First-principles data

crystal	space group	theory	energy separation ΔE to the next valence band [eV]
PtSn3S8	R-3m	r²SCAN+rVV10	0.06
LaK<sub>3</sub>Sb<sub>2</sub>O<sub>6</sub>	No. 164	r2SCAN	0.45
C<sub>12</sub>H<sub>32</sub>Au<sub>2</sub>Cl<sub>8</sub>N<sub>2</sub>O<sub>6</sub>	No. 2	r²SCAN+rVV10	0.07
Ag<sub>3</sub>PSe<sub>4</sub>	No. 31	r2SCAN	0.00
ScTlF<sub>4</sub>	No. 15	r2SCAN	0.87
ordered In<sub>0.25</sub>Ga<sub>1.75</sub>O<sub>3</sub>	No. 2	r2SCAN	0.00
elpasolite AlNaK<sub>2</sub>F<sub>6</sub>	-	r2SCAN	0.00
C<sub>7</sub>H<sub>10</sub>N<sub>2</sub>O<sub>6</sub>	No. 4	r²SCAN+rVV10	0.01
C<sub>7</sub>H<sub>8</sub>ClNOZn	No. 19	r²SCAN+rVV10	0.00
InKSb	No. 12	r²SCAN+rVV10	0.41
PdCuSbSe<sub>3</sub>	No. 19	r2SCAN	0.00
V<sub>2</sub>TiSrO<sub>8</sub>	No. 15	r2SCAN	0.00
ordered CdTe<sub>0.25</sub>Se<sub>0.75</sub>	No. 160	r²SCAN+rVV10	0.00
WN2	Fd-3m	r2SCAN	0.00
Li2CdGeS4	Pmn21	r2SCAN	0.01
AcCuZr2N4	Cmcm	r2SCAN	0.02
GaPt<sub>2</sub>Hf<sub>2</sub>Sb	No. 122	r2SCAN	0.00
TmPO4	I41/amd	r2SCAN	0.07
Ba<sub>6</sub>TeSe<sub>2</sub>S<sub>3</sub>	No. 12	r²SCAN+rVV10	0.11
NaK<sub>2</sub>BP<sub>2</sub>	No. 12	r²SCAN+rVV10	0.10
TlCsBr<sub>3</sub>	No. 148	r²SCAN+rVV10	1.01
RbIO<sub>2</sub>Cl<sub>2</sub>	No. 63	r²SCAN+rVV10	0.00
C<sub>19</sub>H<sub>16</sub>ClNO<sub>3</sub>	No. 4	r²SCAN+rVV10	0.00
BiCs<sub>3</sub>O<sub>4</sub>	No. 44	r²SCAN+rVV10	0.00